SnPbCl2I2 (P-1)
functional: DFT-HSE06
remark: doubtful: it includes the strain energy of another functional's geometry
energy of mixing from PbClI and SnClI in the C2/m structure: 0.713 meV/atom